Calculations on GeSi$_3$C$_3$Sn (P3m1, #156) with SCAN (remark: doubtful: it includes the strain energy of another functional's geometry) yield a formation enthalpy of -0.01 eV per atom.

With r2SCAN, we obtain for Co$_2$RhNiP$_2$ (cobalt rhodium nickel phosphide) (P-62m, #189) (remark: doubtful: it includes the strain energy of another functional's geometry) a formation enthalpy of -0.41 eV per atom.

With PBE+D3(BJ), we obtain for MoWN$_2$I$_2$ (P-6m2, #187) a formation enthalpy of 0.42 eV per atom.

Calculations on PdCo2Ni (Pmm2) with PET-OMat-S (machine-learned potential) yield a formation enthalpy of 0.07 eV per atom.

Calculations on AlTi$_6$BSb (P-6, #174) with PET-OMat-S (machine-learned potential) yield a formation enthalpy of -0.44 eV per atom.

With optB88-vdW, we obtain for ordered HfSe$_{1.75}$Te$_{0.25}$ (Cm, #8) a formation enthalpy of -1.39 eV per atom.

With LDA, we obtain for ordered Sn$_{0.3125}$Ge$_{0.6875}$ (P3m1, #156) a formation enthalpy of 0.07 eV per atom.

With r2SCAN+D3(BJ), we obtain for ordered Mg$_{0.5}$Zn$_{0.5}$Cl$_2$ (P-4m2, #115) a formation enthalpy of -1.73 eV per atom.

Calculations on Ge$_2$Bi$_2$STe$_4$ (Cm, #8) with PBEsol yield a formation enthalpy of -0.09 eV per atom.

Calculations on K$_2$TeCl$_3$Br$_3$ (R3m, #160) with PET-OMAD-S+D3(BJ) (machine-learned potential) yield a formation enthalpy of -1.33 eV per atom.

With PBEsol, we obtain for TiHfGe$_2$Si$_2$ (F222, #22) a formation enthalpy of -0.55 eV per atom.

Calculations on δ′-NbN (initial symmetry P63/mmc) with SevenNet-l3i5 (machine-learned potential) yield a formation enthalpy of -1.07 eV per atom. Experimentally, NbN (phase not stated) has a formation enthalpy of -235.1 kJ/mol (298 K).